First-principles data

Formula & System & Theory & Remark & Electronic adsorption energy ΔE$_{ads}$, exothermic negative [eV] \\
\hline
CCl$_{4}$ on α-cristobalite SiO$_{2}$(101) with 4.9 single silanols per nm² & coverage 0.61 per nm², intact & ωB97M-V//r2SCAN+rVV10 & the same calculation in r2SCAN+rVV10 missed its lab check & -0.43 \\